Computed values

When Ag2Au3Ba3 (space group Cmcm, no. 63) is calculated with r2SCAN, the formation enthalpy is -0.6 eV atom⁻¹.